DFT results

Q: What does r2SCAN+rVV10 give for HgTl2Te (R-3m, no. 166)?
A: The DOS at EF with SOC is 0.005 per eV per atom.

Task: estimate the DFT-r2SCAN result for CaPd9Sb2 (P4/mmm, no. 123).
Answer: DOS at EF with SOC 0.29 per eV per atom

Q: What does DFT-r2SCAN give for Ba2Au2In3 (C2/m)?
A: The DOS at EF with SOC is 0.56 per eV per atom.

Q: What does DFT-r2SCAN give for La2RuPt3Ga4 (P-4m2, no. 115)?
A: The DOS at EF with SOC is 0.47 per eV per atom.

Q: What does DFT-r2SCAN give for Ba3In2Sn2 (Immm, no. 71)?
A: The DOS at EF with SOC is 0.35 per eV per atom.

Q: What does DFT-r2SCAN give for GaSn (Pmmn)?
A: The DOS at EF with SOC is 0.41 per eV per atom.

Q: What does r2SCAN+rVV10 give for LaHgTc2O8 (P-3m1, no. 164)?
A: The DOS at EF with SOC is 0.41 per eV per atom.

Q: What does DFT-r2SCAN give for tetragonal Rh2CoSb?
A: The DOS at EF with SOC is 0.30 per eV per atom.